First-principles data

1. InGa2Sb3Te9, sheet: PET-MAD-S 1.6 (machine-learned potential) (remark: doubtful: the cell and its end members may not have kept one structure) alloy formation energy referenced to the corresponding InSbTe3 and GaSbTe3 sheets -0.238 meV/atom